Within r2SCAN+rVV10, the reaction Si2Cl6 → Si2Cl5* + Cl* at a full inhibitor layer of butanethiol (bound by BuSH → C4H9* + S* + ½ H2; 2.7 per nm²) on clean W(110) (1.48 nm² supercell) (remark: an unconfirmed saddle) is found to have a reacting Cl-Si distance at the transition state, shortest of 3 of 2.05 Å, a longest of 3 reacting Cl–Si distances in the TS geometry of 2.22 Å, a reacting Si–W bond distance at the saddle point of 4.13 Å, a reacting Cl–W bond distance at the saddle point of 2.64 Å and an interatomic distance of the reacting Si–Si pair in the TS geometry of 2.40 Å.